Q: What does transition-state theory on HSE06-D3(BJ)//r2SCAN+rVV10 with a CCSD(T) cluster correction give for the etch step (*O)3Si(CF3) + HCl(g) → (*O)3SiCl + CHF3(g) (HCl replacing CF3) on α-cristobalite SiO2(101) with 4.9 single silanols per nm² (1.63 nm² cell) (remark: r2SCAN+rVV10 missed its lab check on barriers)?
A: The common logarithm of the rate in s⁻¹ per empty site for crossing the barrier from the gas at 1 Torr and 25 °C is -42.5, the common logarithm of the rate in s⁻¹ per empty site for crossing the barrier from the gas at 1 Torr and 250 °C is -23.0, the common logarithm of the rate in s⁻¹ per empty site for crossing the barrier from the gas at 1 Torr and 600 °C is -12.5, the log₁₀[k(25 °C)/s⁻¹] for reaction from the adsorbed complex is -37.0, the log₁₀[k(250 °C)/s⁻¹] for reaction from the adsorbed complex is -15.8 and the log₁₀[k(600 °C)/s⁻¹] for reaction from the adsorbed complex is -4.5.

Task: estimate the rev-vdW-DF2//r2SCAN+rVV10 result for the reaction Mo(NtBu)2(NMe2)2 → Mo(NtBu)(NMe2)2* + NtBu* (Mo(NtBu)2(NMe2)2 = bis(tert-butylimido)bis(dimethylamido)molybdenum) on bare Mo(110) slab (in-plane cell area 1.54 nm²) (remark: r2SCAN+rVV10 missed its lab check on barriers).
Answer: E$_{a}$ from the adsorbed state 0.46 eV and transition-state energy referenced to the reactants at infinite separation -4.20 eV

Task: estimate the ωB97X-D3(BJ) result for gaseous W(OMe)⁺ (quintet, cation of: methoxotungsten).
Answer: zero-point vibrational energy 1.131 eV, harmonic frequency of the softest vibrational mode 109 cm-1 and highest normal-mode frequency (harmonic) 3202 cm-1

Task: estimate the r2SCAN+rVV10 result for wurtzite Ga0.75Sc0.25N with Gd on 12.5% of the cation sites (stress-free, one quasi-random Ga30Sc12Gd6N48 cell, lowest unconstrained path found for polarization reversal in 48 formula units) (remark: 4f levels left out).
Answer: volume per cation site (TS) 25.90 Å³, lattice parameter ratio c/a of the transition-state structure 1.541 and theoretical band gap E$_{g}$ (at the transition state) 2.27 eV

Task: estimate the r2SCAN on r2SCAN+rVV10 geometries result for a surface Si atom (bonded to 3 Si, and to Si of the adsorbate; 0.2 Å below the adsorbate-free surface's top heavy atom) beside reacted SiMe3(OH) (split into C3H9Si (on Si) and OH (on Si)) on bare Si(100), with buckled dimers (p(2×2)) (coverage 0.85 per nm²) (remark: other products may be lower).
Answer: ground-state QTAIM charge of Si -0.13 e and q$_{Bader}$(Si) with the core hole (hole charge included) -1.48 e

Q: What does r²SCAN give for Ti in place of Ni at the Σ = 9 (221) symmetric tilt grain boundary (tilt axis [1$\bar{1}$0]) in CsCl-type NiAl (most stable site, solute coverage of 1 atom per 0.74 nm²)?
A: The solute-to-nearest-Ni distance for the Ti solute is 2.48 angstrom, the solute-to-nearest-Al distance for the Ti solute is 2.57 angstrom, the Bader charge of solute Ti is 1.04 e, the Hirshfeld magnetic moment of the Ti solute is 0.00 μB and the Voronoi volume of the Ti solute is 13.1 Å³.

Q: What does ωB97M-V/SMD//B3LYP-D4 give for the aqueous cleavage of the Si-N bond of Si(NH2)2(OH)-NHSiH3 (a cluster model of silicon nitride) by H2F3⁻ (3 further explicit waters, etchant at 1 mol/L, associative path) (remark: this method missed its lab check; probably overstates the barrier, as another protonated group would leave first; ωB97M-V's Si-N barriers are far below those from measured etch rates)?
A: The gas-phase electronic term ΔE‡_gas of the Gibbs energy of activation at 25 °C is 80.4 kJ/mol, the continuum solvation contribution to ΔG‡ at 25 °C is -26.5 kJ/mol, the vibrational zero-point term in the activation Gibbs energy at T = 25 °C is -11.3 kJ/mol, the thermal enthalpy correction to ΔG‡ (excluding ZPE) at 25 °C is -2.0 kJ/mol and the entropic contribution (−TΔS‡) to the Gibbs free energy of activation at 25 °C is 4.9 kJ/mol.

Task: estimate the r²SCAN result for a Zn atom (with a share of the trapped electrons; neighbours O at 1.92, 1.93 and 2.37 Å; nearest metal Ga at 2.41 Å; 1.9 Å from the defect) at an O vacancy (charge 0; the missing O was bonded to 2 Ga and 1 Zn; nearest metals Ga at 1.7 Å, Ga at 1.8 Å, Zn at 1.9 Å, Zn at 2.9 Å and Zn at 3.6 Å) in reduced-density amorphous InGaZnO$_{4}$ (ρ = 5.24 g cm⁻³) (remark: a learned potential made the glass).
Answer: s-electron gain inside the atomic sphere vs. the same atom with no defect 0.06